DFT results

compound & space group & system & functional & remark & result \\
\hline
amorphous In-Ga oxide (In:Ga = 2:1) & - & O atom (bonded to 3 In; 3.03 Å from the defect) at an O vacancy (charge 0; the missing O was bonded to 2 In and 1 Ga; nearest metals In at 1.9 Å, In at 2.1 Å, Ga at 2.2 Å, In at 3.6 Å and In at 3.6 Å) & LAK on r2SCAN geometries & such values missed their lab check; a learned potential made the glass; it may ionize in a larger cell & ¹⁷O quadrupolar coupling constant C_Q 4.86 MHz \\
Os (osmium) & P6$_{3}$/mmc, #194 & Sn in solid solution & RPBE on r2SCAN geometries & the same calculation in r2SCAN missed its lab check on differences between solutes & activation energy for vacancy-mediated diffusion at equilibrium, referenced to the most stable site 5.42 eV \\